orthorhombic Ca1 Fr2 Te2 (space group Ibam) by PBEsol → atomic volume 49.6 Å³ per atom
orthorhombic K2 O2 Pd1 (space group Immm) by PBEsol (remark: without LO-TO splitting) → highest-frequency Γ mode without LO–TO splitting 516 cm^-1
tetragonal Ba3 Hf2 O7 (space group I4/mmm), +1.5% biaxial strain in the (100) plane by PBEsol (remark: without LO-TO splitting) → highest-frequency Γ mode without LO–TO splitting 639 cm^-1
wurtsalt ZnZrN2, -1.5% biaxial strain in the (0001) plane by r2SCAN → lattice parameter a 3.232 angstrom, lattice parameter c 5.325 angstrom, density 6.366 g/cm³, mean NN distance 2.028 angstrom, shortest center-to-vertex distance in the Zr coordination polyhedron 2.118 angstrom, longest Zr–X distance (X = first-shell neighbor) 2.315 angstrom